According to revTPSS, rhodium triantimonide (RhSb3) (Im-3) (under biaxial strain of +2.4% in the (001) plane, other dimensions fixed) has an elastic strain energy of 20.30 meV atom⁻¹ and a mean biaxial stress (tension positive) of 5.154 GPa.
According to MACE-MPA-0 (machine-learned potential), WMoO6 (Amm2) has a cell volume per atom of 14.7 Å^3/atom.
According to PET-OMAD-S (machine-learned potential), YZn3PAs2 (P-6m2) (under biaxial strain of +1.5% in the (11-20) plane) has an elastic strain energy of 3.628 meV atom⁻¹ and a mean biaxial stress (tension positive) of 1.510 GPa.
At the DFT (LDA) level, NaBiTi2O6 (P4mm) (+1.5% biaxial strain in the (001) plane, other dimensions held) shows an elastic strain energy of 5.094 meV atom⁻¹ and a mean biaxial stress (tension positive) of 4.949 GPa.
According to WC, a 2D form of plumbous oxide (PbO) has a maximum phonon frequency at Γ (simulation cell) of 473.3 cm⁻¹.
According to rigid-ion Morse (force field), Sr3ZnO4 (Pm-3m) has a cell volume per atom of 15.6 Å^3/atom.
At the DFT (PBE) level, ordered Hf1.5Zr0.5N (Amm2) (under biaxial strain of -3% in the (001) plane, other dimensions fixed) shows an average nearest-neighbor distance of 2.191 angstrom, a minimum distance from Hf to its nearest neighbors of 2.166 angstrom and a distance from Hf to its farthest first-shell neighbor of 2.227 angstrom.
According to DFT (PBEsol), InGa3Al4N8 (Cm) (+0.5% uniaxial strain along [001]) has a directionally averaged hole effective mass (harmonic mean) of 0.762 m_0, an elastic strain energy of 0.224 meV atom⁻¹ and an axial stress under uniaxial loading (tensile positive) of 1.374 GPa.